{"compound": "Hg3Zn2S5", "space_group": "I-4m2", "method": "r²SCAN", "crystal density [g cm⁻³]": 6.368, "average nearest-neighbor distance [Å]": 2.437, "lattice parameter a [Å]": 4.005, "lattice constant c [Å]": 29.04, "average distance from the Hg site to its 4 nearest neighbors [Å]": 2.557}
{"compound": "Nb8Sn3AuC4", "space_group": "Imm2", "system": "at 3 GPa", "method": "r²SCAN", "atomic volume [Å³ per atom]": 15.4}
{"compound": "NbAg4", "space_group": "I4/m", "method": "GGA-PBEsol", "remark": "without LO-TO splitting", "highest phonon wavenumber at q = 0 (without LO–TO splitting) [cm-1]": 186}
{"compound": "HfNi7", "space_group": "P-6m2", "system": "+2.4% shear strain between [1-100] and [0001]", "method": "r²SCAN", "density of states within about 0.2 eV of the Fermi energy [states/eV per atom]": 1.316, "spin polarization near E_F [%]": -71.92, "maximum spin magnetic moment on a single atom [μB]": 0.661}
{"compound": "COS", "space_group": "R3m", "system": "at 3 GPa", "method": "rev-vdW-DF2", "calculated E_g^dir [eV]": 4.209}
{"compound": "MgGeO3", "space_group": "P21/m", "system": "-1.5% uniaxial strain along [010]", "method": "rev-vdW-DF2", "electron band mass [m0]": 0.37}
{"compound": "MgCd2HgS4", "space_group": "I-42m", "method": "HSE", "calculated E_g^dir [eV]": 2.222, "50th-percentile optical transition energy [eV]": 7.030}
{"compound": "LiNa2VSe4", "space_group": "I-42m", "method": "HSE", "calculated E_g^dir [eV]": 1.749, "hole effective mass (harmonic mean over directions) [m0]": 0.733}
{"compound": "Pd6PbSb", "space_group": "P4/mmm", "method": "PET-OMAD-S (machine-learned potential)", "E_form [eV per atom]": -0.36}
{"compound": "Pt2Al", "space_group": "Pmma", "method": "HSE12s", "density of states within about 0.4 eV of the Fermi energy [states/eV per atom]": 0.177}
{"compound": "hexagonal ε-NbN", "system": "at 1.5 GPa", "method": "r²SCAN", "density of states within about 0.2 eV of the Fermi energy [states/eV per atom]": 0.553}
{"compound": "PtNi2Cu2Al5", "space_group": "P4mm", "method": "r²SCAN-L", "density of states within about 0.2 eV of the Fermi energy [states/eV per atom]": 0.304}